At the DFT-PBEsol level, the band of the Si-Si stretch of SiH2 bonded to two Si (mixed with the Si-Si stretch of SiH3 bonded to Si; motion of the slab's own bonds; one mode per cell) at the reacting site before the step Si2H5* → SiH* + SiH4(g) (at two bonded surface atoms (Si-Si2H5 and Si-H)) on otherwise H-covered Si(110) (1.3 nm² cell) (remark: less sure, as it couples to atoms that were held) shows a harmonic frequency of 449 cm^-1. At the HSE06 at r²SCAN's lattice level, the Ge–H complex (Ge_Si–H_i) in alpha-quartz SiO2 (#154) (charge +1, C1 symmetry, local vibrational mode: the highest of 2, mainly a stretch of O-H) (remark: rough, as the stretch pulls hard on its neighbours) shows a harmonic vibrational frequency (72-site supercell, single k-point) of 3455 cm^-1.